Formula & Case & Method & Remark & Result \\
\hline
Cl-covered Si(001)-2×1 & reaction H2(g) + Cl* → H* + HCl(g) (exchange with a surface group; the two bonds swap partners) at a surface Si atom, 2.36 nm² cell & transition-state theory on HSE06-D3(BJ)//r2SCAN+rVV10 & not checked against measurements & base-10 logarithm of the per-site rate (s⁻¹, per free site) of barrier crossing from the gas at 1 Torr and 400 °C -10.5; base-10 logarithm of the per-site rate (s⁻¹, per free site) of barrier crossing from the gas at 1 Torr and 600 °C -7.1; base-10 logarithm of the per-site rate (s⁻¹, per free site) of barrier crossing from the gas at 1 Torr and 800 °C -5.0; base-10 logarithm of the per-site rate (s⁻¹, per free site) of barrier crossing from the gas at 1 Torr and 1000 °C -3.5 \\
SiO$_2$ in non-crystalline form & reaction Si-O + CH3OH → Si-OCH3 + H-O of one molecule with one Si-O bond, single site picked for low TS energy, d(Si–O) = 1.63 Å, attacked Si coordination 4 O, leaving O coordination 2 Si, ∠Si–O–Si = 125°, results at the TS & r2SCAN+rVV10 & a learned potential made the glass & Bader atomic charge Q of the attacked silicon centre 3.26 e; Bader effective charge of the departing O atom -1.55 e; net atomic charge of the molecule's O from Bader analysis -1.34 e; net atomic charge of the transferred H from Bader analysis 0.66 e \\